Simulation summary

We ran r2SCAN+rVV10//rev-vdW-DF2 on the dissociation of adsorbed HCHO into adsorbed CH₂ and O on Mo(110) (remark: not checked against measurements) and found that its surface reaction energy ΔE, each adsorbate in its own cell is -1.65 eV. We ran optB88-vdW//rev-vdW-DF2 on the elementary step cyclo[C(C(CH)(CH₃))CHCHC(CH₂)CHCH]* + O* -> cyclo[C(C(C)(CH₃))CHCHC(CH₂)CHCH]* + OH* on the Ru(10-11) surface (remark: not checked against measurements) and found that its surface reaction energy ΔE, each adsorbate in its own cell is 0.30 eV.